Simulation summary

compound; space group; functional; result
LaCeAsO2; I4mm; DFT-r2SCAN; "quadrupole coupling size (As) 39.7 MHz; highest NQR line (As) 19.9 MHz; field gradient Vzz (O) -1.05 ×10²¹ V/m²; field gradient's asymmetry (O) 0.56; quadrupole coupling size (O) 0.652 MHz; highest NQR line (O) 0.185 MHz"
LaAuSi2; Cmcm; DFT-r2SCAN; "permittivity at 633 nm (ε1) -2.3; permittivity at 633 nm (ε2) 18"